{"formula": "the gas-phase ion-pair formation e⁻ + Mg(OH)(dmap) → Mg(OH)⁻ + dmap⁺ (rearranged) + e⁻", "case": "dmap: 1-dimethylamino-2-propoxo", "xc": "B2GP-PLYP-D3(BJ)//ωB97X-D3(BJ)", "remark": "not checked against measurements", "0 K thermochemical threshold energy [eV]": 8.11}
{"formula": "gas-phase dissociative ionization e⁻ + MgCpCl → MgCp + Cl⁺ + 2 e⁻", "xc": "PBE0-D3(BJ)//ωB97X-D3(BJ)", "remark": "not checked against measurements", "0 K thermochemical threshold energy [eV]": 17.74}
{"formula": "formation of the H₂O⁺/Cr(CO)₅⁻ ion pair in electron collisions with free Cr(CO)₅(OH₂) molecules", "xc": "ωB97M-V//ωB97X-D3(BJ)", "remark": "not checked against measurements", "0 K thermochemical threshold energy [eV]": 11.31}
{"formula": "gas-phase dissociative electron attachment e⁻ + As(NHMe)3 → As(NHMe)2 + NHMe⁻", "xc": "r2SCAN-D4//ωB97X-D3(BJ)", "remark": "not checked against measurements", "0 K thermochemical threshold energy [eV]": 2.25}
{"formula": "gas-phase dissociative electron attachment e⁻ + Ti(OMe)4(SMe2) → Ti(OMe)4⁻ + Me2S", "xc": "r2SCAN-D4//ωB97X-D3(BJ)", "remark": "not checked against measurements", "0 K thermochemical threshold energy [eV]": 0.29}
{"formula": "the gas-phase dissociative electron attachment e⁻ + Y(iPr)Cl2 → YCl2⁻ + iPr", "xc": "ωB97M-V//ωB97X-D3(BJ)", "remark": "not checked against measurements", "0 K thermochemical threshold energy [eV]": 1.07}
{"formula": "the gas-phase dissociative electron attachment e⁻ + Zr(SiMe3)(OMe)3 → Zr(SiMe3)(OMe)2⁻ + OCH3", "xc": "r2SCAN-D4//ωB97X-D3(BJ)", "remark": "not checked against measurements; a ground state's spin is unsure", "0 K thermochemical threshold energy [eV]": 4.41}
{"formula": "gas-phase dissociative electron attachment e⁻ + SnH(OMe)3 → Sn(OMe)3 + H⁻", "xc": "CCSD(T)//ωB97X-D3(BJ)", "remark": "not checked against measurements", "0 K thermochemical threshold energy [eV]": 2.33}
{"formula": "gas-phase dissociative electron attachment e⁻ + MnCp(CO)2(PF3) → MnCp(CO)2⁻ + PF3", "xc": "r2SCAN-D4//ωB97X-D3(BJ)", "remark": "not checked against measurements; the double hybrid and the other functionals disagree", "0 K thermochemical threshold energy [eV]": 0.67}
{"formula": "gas-phase dissociative ionization e⁻ + Cu(nacnac)(OH2) → Cu(OH2) + nacnac⁺ (rearranged) + 2 e⁻", "case": "nacnac: N,N'-dimethyl-2,4-pentanediiminato", "xc": "ωB97M-V//ωB97X-D3(BJ)", "remark": "not checked against measurements", "0 K thermochemical threshold energy [eV]": 8.03}
{"formula": "gas-phase dissociative ionization e⁻ + Ti(OMe)4(NHMe2) → Ti(OMe)4 + HNMe2⁺ + 2 e⁻", "xc": "ωB97M-V//ωB97X-D3(BJ)", "remark": "not checked against measurements", "0 K thermochemical threshold energy [eV]": 8.81}
{"formula": "gas-phase dissociative ionization e⁻ + PCl2(SMe) → PCl2 + SMe⁺ (rearranged) + 2 e⁻", "xc": "ωB97M-V//ωB97X-D3(BJ)", "remark": "not checked against measurements", "0 K thermochemical threshold energy [eV]": 10.54}
{"formula": "gas-phase dissociative ionization e⁻ + MnCp(CO)(NH3) → MnCp(CO) + NH3⁺ + 2 e⁻", "xc": "ωB97M-V//ωB97X-D3(BJ)", "remark": "not checked against measurements; a ground state's spin is unsure", "0 K thermochemical threshold energy [eV]": 10.65}
{"formula": "gas-phase dissociative ionization e⁻ + CoCp(CO)(NMe3) → CoCp(NMe3)⁺ + CO + 2 e⁻", "xc": "ωB97M-V//ωB97X-D3(BJ)", "remark": "not checked against measurements; a ground state's spin is unsure", "0 K thermochemical threshold energy [eV]": 6.59}
{"formula": "process Cu(O₂CH)₂(g) + e⁻ → Cu(O₂CH)(g) + O₂CH⁺(g, rearranged) + 2e⁻", "xc": "CCSD(T)//ωB97X-D3(BJ)", "remark": "not checked against measurements", "0 K thermochemical threshold energy [eV]": 11.14}
{"formula": "gas-phase dissociative ionization e⁻ + V(tBu)Cl3 → V(tBu)Cl2 + Cl⁺ + 2 e⁻", "xc": "B2GP-PLYP-D3(BJ)//ωB97X-D3(BJ)", "remark": "not checked against measurements; spin-contaminated", "0 K thermochemical threshold energy [eV]": 16.19}
{"formula": "gas-phase dissociative electron attachment e⁻ + WO2(OtBu)2 → WO2(OtBu) + OtBu⁻", "xc": "PBE0-D3(BJ)//ωB97X-D3(BJ)", "remark": "not checked against measurements", "0 K thermochemical threshold energy [eV]": 3.05}
{"formula": "gas-phase dissociative electron attachment e⁻ + NbCl4(OiPr) → NbCl4 + OiPr⁻", "xc": "r2SCAN-D4//ωB97X-D3(BJ)", "remark": "not checked against measurements", "0 K thermochemical threshold energy [eV]": 1.76}
{"formula": "gas-phase dissociative ionization e⁻ + IrCp(NH3) → Ir(NH3)⁺ + Cp + 2 e⁻", "xc": "CCSD(T)//ωB97X-D3(BJ)", "remark": "not checked against measurements", "0 K thermochemical threshold energy [eV]": 10.57}
{"formula": "gas-phase ion-pair formation e⁻ + MoO2Cl(NMe2) → MoO2Cl⁻ + NMe2⁺ (rearranged) + e⁻", "xc": "B2GP-PLYP-D3(BJ)//ωB97X-D3(BJ)", "remark": "not checked against measurements; a ground state's spin is unsure", "0 K thermochemical threshold energy [eV]": 7.34}
{"formula": "the gas-phase dissociative electron attachment e⁻ + Ni(OH)(dmap) → Ni(dmap)⁻ + OH", "case": "dmap: 1-dimethylamino-2-propoxo", "xc": "B2GP-PLYP-D3(BJ)//ωB97X-D3(BJ)", "remark": "not checked against measurements; a ground state's spin is unsure; an electronic state is unsure", "0 K thermochemical threshold energy [eV]": 4.28}
{"formula": "gas-phase dissociative ionization e⁻ + GeMe3(NiPr2) → GeMe3⁺ + NiPr2 + 2 e⁻", "xc": "r2SCAN-D4//ωB97X-D3(BJ)", "remark": "not checked against measurements", "0 K thermochemical threshold energy [eV]": 9.15}
{"formula": "ScCl₃⁺ + THF + 2 e⁻ channel of gas-phase electron-impact ionization of ScCl₃(thf)", "case": "thf: tetrahydrofuran", "xc": "ωB97M-V//ωB97X-D3(BJ)", "remark": "not checked against measurements", "0 K thermochemical threshold energy [eV]": 12.60}
{"formula": "the gas-phase dissociative electron attachment e⁻ + YCl3(NHMe2) → YCl2(NHMe2) + Cl⁻", "xc": "CCSD(T)//ωB97X-D3(BJ)", "remark": "not checked against measurements", "0 K thermochemical threshold energy [eV]": 2.22}